gaseous AsCl2(NHtBu) (name: (tert-butylamino)dichloroarsine) was studied in CCSD(T)//ωB97X-D3(BJ) (remark: not checked against measurements; the ion is at best metastable), where its first adiabatic ionization energy equals 8.72 eV.
Within r²SCAN-D4//ωB97X-D3(BJ), gaseous Ni(MeCp)(allyl) (name: (allyl)(methylcyclopentadienyl)nickel) (remark: not checked against measurements; this method's vertical and adiabatic electronic energies are in an impossible order, so at least one is poor) is found to have an adiabatic ionization energy (rearranged cation) of 7.17 eV.
gaseous MoCl5(hmds) (name: (bis(trimethylsilyl)amido)pentachloromolybdenum) was studied in r²SCAN-D4//ωB97X-D3(BJ) (remark: not checked against measurements; the ion is at best metastable), where its adiabatic ionization energy (rearranged cation) equals 8.03 eV.
gaseous CrCp(NO) (name: (cyclopentadienyl)(nitrosyl)chromium) was studied in ωB97M-V//ωB97X-D3(BJ) (remark: not checked against measurements; a ground state's spin is unsure), where its first adiabatic ionization energy equals 7.05 eV.
Within CCSD(T)//ωB97X-D3(BJ), gaseous Fe(CO)3(N2) (name: tricarbonyl(dinitrogen)iron) (remark: not checked against measurements; a large triples correction; spin-contaminated; a ground state's spin is unsure) is found to have a first adiabatic ionization energy of 7.21 eV.
gaseous Sn(iPr-amd) (name: (N,N'-diisopropylacetamidinato)tin) was studied in ωB97M-V//ωB97X-D3(BJ) (remark: not checked against measurements), where its first adiabatic ionization energy equals 5.48 eV.
Within CCSD(T)//ωB97X-D3(BJ), gaseous SnCl3(NHMe) (name: trichloro(methylamido)tin) (remark: not checked against measurements; the ion is at best metastable) is found to have a first adiabatic ionization energy of 8.94 eV.
Within r²SCAN-D4//ωB97X-D3(BJ), gaseous BCl2(NiPr2) (name: dichloro(diisopropylamino)borane) (remark: not checked against measurements) is found to have a first adiabatic ionization energy of 8.24 eV.
Within CCSD(T)//ωB97X-D3(BJ), gaseous BH2(NiPr2) (name: (diisopropylamino)borane) (remark: not checked against measurements) is found to have a first adiabatic ionization energy of 8.72 eV.
Within r²SCAN-D4//ωB97X-D3(BJ), gaseous Cr(CO)4(N2) (name: tetracarbonyl(dinitrogen)chromium) (remark: not checked against measurements; the double hybrid and the other functionals disagree; a ground state's spin is unsure) is found to have a first adiabatic ionization energy of 8.21 eV.
gaseous La(NMe2)2 (name: bis(dimethylamido)lanthanum) was studied in ωB97M-V//ωB97X-D3(BJ) (remark: not checked against measurements), where its first adiabatic ionization energy equals 4.54 eV.
Within ωB97M-V//ωB97X-D3(BJ), gaseous NbCl4(py) (name: tetrachloro(pyridine)niobium) (remark: not checked against measurements) is found to have a first adiabatic ionization energy of 7.24 eV.
Within r²SCAN-D4//ωB97X-D3(BJ), gaseous MoF5(NiPr2) (name: (diisopropylamido)pentafluoromolybdenum) (remark: not checked against measurements; the ion is at best metastable) is found to have a first adiabatic ionization energy of 8.79 eV.
Within PBE0-D3(BJ)//ωB97X-D3(BJ), gaseous Co(EtCp)F (name: (ethylcyclopentadienyl)fluorocobalt) (remark: not checked against measurements; a ground state's spin is unsure) is found to have a first adiabatic ionization energy of 8.03 eV.
Within ωB97M-V//ωB97X-D3(BJ), gaseous GaF3(NCMe) (name: (acetonitrile)trifluorogallium) (remark: not checked against measurements; unsure, as CCSD(T) disagrees) is found to have a first adiabatic ionization energy of 11.75 eV.
Within B2GP-PLYP-D3(BJ)//ωB97X-D3(BJ), gaseous GeCl3(NiPr2) (name: trichloro(diisopropylamino)germane) (remark: not checked against measurements; the ion is at best metastable) is found to have a first adiabatic ionization energy of 8.09 eV.
gaseous AsCl2(NiPr2) (name: dichloro(diisopropylamino)arsine) was studied in B2GP-PLYP-D3(BJ)//ωB97X-D3(BJ) (remark: not checked against measurements; the ion is at best metastable), where its first adiabatic ionization energy equals 7.99 eV.
Within ωB97M-V//ωB97X-D3(BJ), gaseous Zr(GeH3)Cl3 (name: trichloro(germyl)zirconium) (remark: not checked against measurements) is found to have an adiabatic ionization energy (rearranged cation) of 8.84 eV.
Within ωB97M-V//ωB97X-D3(BJ), gaseous Fe(CO)2(py) (name: dicarbonyl(pyridine)iron) (remark: not checked against measurements; spin-contaminated) is found to have a first adiabatic ionization energy of 5.42 eV.
gaseous Cr(CO)4(PH3) (name: tetracarbonyl(phosphine)chromium) was studied in r²SCAN-D4//ωB97X-D3(BJ) (remark: not checked against measurements; the double hybrid and the other functionals disagree; a ground state's spin is unsure), where its first adiabatic ionization energy equals 7.73 eV.
Within r²SCAN-D4//ωB97X-D3(BJ), gaseous VCl3(NiPr2) (name: trichloro(diisopropylamido)vanadium) (remark: not checked against measurements; the double hybrid and the other functionals disagree; the ion is at best metastable) is found to have a first adiabatic ionization energy of 7.61 eV.
Within ωB97M-V//ωB97X-D3(BJ), gaseous Se(NH2)(NEt2) (name: amido(diethylamido)selenium) (remark: not checked against measurements; the ion is at best metastable) is found to have a first adiabatic ionization energy of 7.24 eV, an adiabatic EA of -0.13 eV and a VDE (anion) of 1.58 eV.
gaseous SeCl(NMe2) (name: chloro(dimethylamido)selenium) was studied in ωB97M-V//ωB97X-D3(BJ) (remark: not checked against measurements; the ion is at best metastable), where its first adiabatic ionization energy equals 8.15 eV.
gaseous CoF(iPr-amd) (name: (N,N'-diisopropylacetamidinato)fluorocobalt) was studied in r²SCAN-D4//ωB97X-D3(BJ) (remark: not checked against measurements; a ground state's spin is unsure), where its first adiabatic ionization energy equals 7.33 eV.
gaseous NbF4(OiPr) (name: tetrafluoro(isopropoxo)niobium) was studied in ωB97M-V//ωB97X-D3(BJ) (remark: not checked against measurements; the ion is at best metastable), where its first adiabatic ionization energy equals 10.15 eV.
gaseous Cu(Me-amd)2 (name: bis(N,N'-dimethylacetamidinato)copper) was studied in ωB97M-V//ωB97X-D3(BJ) (remark: not checked against measurements; a ground state's spin is unsure), where its first adiabatic ionization energy equals 6.83 eV.
Within ωB97M-V//ωB97X-D3(BJ), gaseous SeMe(NEt2) (name: (diethylamido)(methyl)selenium) (remark: not checked against measurements; the ion is at best metastable) is found to have a first adiabatic ionization energy of 7.15 eV.